HSE06@PBE predicts that beta-Si3N4(0001) (P6_3/m) (slab thickness = 7.3 Å) has a VBM depth below vacuum of 6.68 eV. PBE gives InGaPSb(11-20) (R3m) (slab thickness = 4.3 Å) a VBM depth below vacuum of 5.21 eV.